formula & space group & case & experiment & theory & result \\
\hline
hexagonal GaP & - & - & GaP (zincblende, F-43m): bulk modulus 88.7 GPa & DFT (PBE) & compression modulus 77 GPa \\
Zn$_2$HfSnO$_6$ & R3 & (0001)-plane biaxial strain: +2% & - & DFT (PBE) & strain energy per atom 9.371 meV atom⁻¹; half-trace of the in-plane stress tensor (compression negative) 6.278 GPa \\
Sc3InAl2N6 & Cm & -0.75% biaxial strain in the (001) plane & - & DFT (PBEsol) & lowest zone-center optical phonon frequency (negative if imaginary) 141.2 cm-1 \\
GdAg$_3$Si$_2$ & P6/mmm & - & - & MACE-MPA-0 (machine-learned potential) & C$_{44}$ 34.25 GPa \\